Calculated properties

r²SCAN+rVV10 with HSE06 band edges run on Ca5Bi3F in No. 140, F monovacancy (remark: further charges may be stable) finished: unpaired-electron count n_unp at a net charge of 0 = 1
DD-RSH-CAM run on B3 BeTe, F on the Te site (remark: further charges may be stable) finished: transition level ε(+1/-1) measured from the VBM = 2.00 eV, transition level ε(+1/-1) measured down from the CBM = 0.95 eV, transition level ε(-1/-2) measured from the VBM = 2.18 eV, transition level ε(-1/-2) measured down from the CBM = 0.76 eV
r²SCAN on a learned potential's paths run on Co4Al3Ge in No. 47, Co hopping between interstitial positions, path: the easiest that leads in all three directions finished: migration barrier Em for 3D percolation = 0.89 eV
r²SCAN+rVV10 with HSE06 band edges run on Pb2Ti3O8 in No. 12, Pb interstitial (remark: further charges may be stable) finished: unpaired-electron count n_unp at a net charge of +4 = 0.00, unpaired-electron count n_unp at a net charge of +2 = 0.00, unpaired-electron count n_unp at a net charge of +1 = 1, unpaired-electron count n_unp at a net charge of 0 = 2